| Crystal | Case | Method | Remark | Result |
|---|---|---|---|---|
| clean Ge-terminated Si(001)-(2×1) | reaction SiH2Cl2(g) → SiHCl2* + H* (dissociative adsorption) at the two atoms of one dimer (bare Ge and bare Ge), 2.36 nm² supercell | HSE06-D3(BJ)//r2SCAN+rVV10 | not checked against measurements | adsorption energy prior to reaction, negative for binding -0.62 eV; product energy referenced to the separated reactants -1.97 eV |
| amorphous SiO2 with 4.1 OH per nm² | etch step (*O)3SiF + MeOH(g) → (*O)2SiF(OCH3) + *OH (MeOH breaking the Si-O back bond), at the Si that starts bonded to F at 1.58, O at 1.60, O at 1.61 and O at 1.63 Å, whose 1.63 Å bond breaks, 1.45 nm² cell | HSE06-D3(BJ)//r2SCAN+rVV10 with a CCSD(T) cluster correction | not checked against measurements; one patch of a glass that a learned potential made; one site of one small amorphous model; the reference surface relaxed to a lower form; the surface is metastable, as it has a lower form | pre-reaction adsorption energy (negative = favorable) -0.61 eV; relative energy of the product (separated reactants = 0) -1.11 eV |
| hydrogen-terminated silicon (111) with one Si-H bond per top-layer atom | etch step (*Si)3Si(OH) + HF(g) → (*Si)2SiF(OH) + *SiH (HF breaking the Si-Si back bond), cell area 1.15 nm² | RPBE//r2SCAN+rVV10 | not checked against measurements | pre-reaction adsorption energy (negative = favorable) -0.22 eV; relative energy of the product (separated reactants = 0) 0.01 eV |